First-principles data

DFT-PBEsol run on Ag3Cu3In2 (Pm) finished: ΔEf = 0.0 eV per atom
MACE-MPA-0 (machine-learned potential) run on HfTaC2 (P2/m) finished: ΔEf = -0.9 eV per atom